DFT results

crystal & space group & theory & computed E_g^dir [eV] & computed electronic band gap E_g with SOC included [eV] \\
\hline
Rb3CaY3Te7 & R3m & hybrid DFT (HSE06) & 1.68 & 0.88 \\
ScZr2N3I2 & R3m & hybrid DFT (HSE06) & 2.65 & 1.12 \\